First-principles data

DFT (PBEsol) gives the (110) surface of TaZn8 [I4/mmm] (11.6 Å film) an E_surf of 1.11 J m⁻².
DFT (r2SCAN) predicts that the (11-20) surface plane of TiTaC [P3m1] (6.1 Å thick film) has an E_surf of 3.21 J m⁻².